Computed values

| crystal | case | method | mean length of the V–F bonds [Å] | d_avg(V=O) [Å] | number of solute–H···OH₂ hydrogen bonds to the outer waters | number of solute–outer water hydrogen bonds with the solute as acceptor |
|---|---|---|---|---|---|---|
| VOF5³⁻ (aq) | doublet state, octahedral geometry | B3LYP-D4/C-PCM with 12 explicit outer waters | 1.995 | 1.609 | 0.00 | 11 |